[PBE] Na4LiH5 (space group I4/mmm): c13 = 13.35 GPa, c33 = 46.74 GPa, c44 = 24.50 GPa
[PBE] Li2MgSb (space group No. 123): c13 = 11.57 GPa, c33 = 65.78 GPa, c44 = 24.52 GPa, Poisson's ratio (Voigt–Reuss–Hill average) = 0.175, polycrystalline longitudinal sound velocity = 4.728 km/s, isotropic aggregate V_S = 2.967 km/s